Computed values

Crystal, Case, Method, Remark, ¹¹⁵In quadrupolar coupling constant C_Q [MHz]
reduced-density amorphous InGaZnO4 (ρ = 5.24 g cm⁻³), "In atom (bonded to 6 O; to 5 O without the defect; 2.60 Å from the defect) at interstitial H (charge +1; as a hydroxyl; nearest metals Ga at 2.3 Å, Zn at 2.6 Å, In at 2.6 Å, Zn at 3.1 Å and Zn at 3.4 Å)", LAK on r2SCAN geometries, "such values missed their lab check, which had only other elements; a learned potential made the glass; the sign means little, as η is near 1", -215